First-principles data

monoclinic KEuVSe4 (P2_1/m, No. 11); r2SCAN+rVV10; K 3p electron count per atom (filled states): 6.0; VBM-referenced center of mass of the occupied K 3p partial DOS: -14.29 eV; Eu 5d electron count per atom (filled states): 1.5; Eu 4f electron count per atom (filled states): 6.8; VBM-referenced center of mass of the occupied Eu 4f partial DOS: -0.18 eV; V 3d electron count per atom (filled states): 3.8